Calculated properties

Compound; Symmetry; System; Functional; Result
IrPtGe2Si2; R-3m; +1.2% biaxial strain in the (0001) plane; r²SCAN; "electronic density of states near the Fermi level (within about 0.2 eV) 0.206 states/eV per atom; mean in-plane stress σ_∥ (positive = tensile) 1.970 GPa"
Fe₆InSi; R3̄m, No. 166; FM; PBEsol+SOC; "electronic density of states near the Fermi level (within about 0.2 eV) 0.806 states/eV per atom; largest local spin magnetic moment μ_spin 2.426 μB; highest atom-resolved orbital moment m_L in absolute value 0.049 μB"
Co4PdPt3; Cm; +2.25% shear strain between [100] and [010]; GGA-PBEsol; "electronic density of states near the Fermi level (within about 0.2 eV) 0.950 states/eV per atom; spin polarization P close to the Fermi level -70.04 %; largest local spin magnetic moment μ_spin 1.902 μB; σ_shear 1.860 GPa"
Sc3CoAg2; P4/mmm; +0.75% biaxial strain in the (001) plane; GGA-PBEsol; "electronic density of states near the Fermi level (within about 0.2 eV) 0.845 states/eV per atom; spin polarization P close to the Fermi level -1.20 %; largest local spin magnetic moment μ_spin 0.675 μB; magneto-crystalline anisotropy energy per atom (positive values indicate an easy axis) 0.010 meV per atom; K_u 0.087 MJ/m³; orbital moment of the most magnetic element 0.041 μB"
TiNbPtSi₃; Amm2, No. 38; -; LDA; electronic density of states near the Fermi level (within about 0.2 eV) 0.485 states/eV per atom
BaLa₂O₂; I4/mmm, No. 139; +2% (110) biaxial strain; optPBE-vdW; "electronic density of states near the Fermi level (within about 0.2 eV) 1.041 states/eV per atom; strain energy 4.507 meV per atom; mean in-plane stress σ_∥ (positive = tensile) 1.122 GPa"
BaLaMn₂S₅; P4/mmm, No. 123; -; GGA-PBEsol; "electronic density of states near the Fermi level (within about 0.2 eV) 0.352 states/eV per atom; spin polarization P close to the Fermi level -3.65 %; largest local spin magnetic moment μ_spin 3.694 μB; magneto-crystalline anisotropy energy per atom (positive values indicate an easy axis) 0.013 meV per atom; K_u 0.098 MJ/m³; orbital moment of the most magnetic element 0.002 μB"
BaMgIn₃; I4̄m2, No. 119; -; HSEsol; electronic density of states near the Fermi level (within about 0.2 eV) 0.268 states/eV per atom